Simulation summary

Ga3Pd4Y2Ge in P-4m2, neutral antisite palladium on the gallium sublattice (Pd_{Ga}) (4-fold site), supercell of 30 atoms; HSE; DOS within ~0.4 eV of EF 0.437 states/eV per atom
NiIr3 in P4/mmm, neutral vacant iridium site (Va_{Ir}) (next to 12 Ir), supercell of 32 atoms; HSE; DOS within ~0.4 eV of EF 0.769 states/eV per atom
VNbTaGe2 in Pmc2_1; r²SCAN; formation energy per atom -0.35 eV per atom
Mo2RuTe4 in P-1, (001) surface, 14.1 Å film; GGA-PBEsol; surface energy 0.30 J m-2
Ag2CdGeS4 in Pmn21, W substituting for Ag, 1 in 8; rev-vdW-DF2; M_tot per cell 0.926 μB; largest local magnetic moment (spin contribution) 0.565 μB
SnHfSr2O6 in P2_1/c; HSE; calculated widest DOS gap near the Fermi level EF 5.962 eV; calculated energy separation between the highest filled and lowest empty states 5.962 eV
GaNiRuMn(110) surface in F-43m, slab thickness = 8.3 Å; GGA-PBEsol; magnetization M 0.87 μB per atom
Al3Zn4AuLa2 in P-4m2, neutral vacant aluminum site (Va_{Al}) (5-fold site), relative to the pure elements, supercell of 30 atoms; GGA-PBEsol; formation energy E_f 1.60 eV
ZnCo2Ge(110) surface in P4/mmm, slab thickness = 10.0 Å; HISS; calculated band gap 0.00 eV
YbSi3 in I4/mmm, neutral vacant ytterbium site (Va_{Yb}) (12-fold site), supercell of 64 atoms; SG4 (remark: doubtful); DOS within ~0.4 eV of EF 0.348 states/eV per atom
MgSe2 in Pnnm, neutral Se-on-Mg antisite, 24-atom cell, Se-rich; PBEsol+D3(BJ) (remark: doubtful: it includes the strain energy of another functional's geometry); formation energy E_f 1.38 eV
Ru2Co3NiAl6 in Pmmm, neutral Ni-on-Al antisite (next to 6 Al, 4 Co, 2 Ni and 2 Ru), 24-atom cell; r²SCAN (remark: doubtful); mean outward NN displacement Δr around the defect -0.013 angstrom; max. displacement of host atoms 0.038 angstrom